First-principles data

the gas-phase dissociative ionization e⁻ + Zr(OMe)4(OMe2) → Zr(OMe)4 + Me2O⁺ + 2 e⁻
functional: ωB97M-V//ωB97X-D3(BJ)
remark: not checked against measurements
thermochemical threshold energy at 0 K: 10.19 eV

gas-phase dissociative ionization e⁻ + CoCp(C4H6) → Co(C4H6)⁺ + Cp + 2 e⁻, ligand: butadiene
functional: PBE0-D3(BJ)//ωB97X-D3(BJ)
remark: not checked against measurements
thermochemical threshold energy at 0 K: 10.06 eV

gas-phase dissociative ionization e⁻ + Ge(allyl)2 → Ge(allyl) + allyl⁺ + 2 e⁻
functional: CCSD(T)//ωB97X-D3(BJ)
remark: not checked against measurements
thermochemical threshold energy at 0 K: 10.20 eV

the gas-phase dissociative electron attachment e⁻ + IrCp(NCMe) → Ir(NCMe)⁻ (rearranged) + Cp, NCMe: acetonitrile
functional: PBE0-D3(BJ)//ωB97X-D3(BJ)
remark: not checked against measurements; a ground state's spin is unsure
thermochemical threshold energy at 0 K: 3.60 eV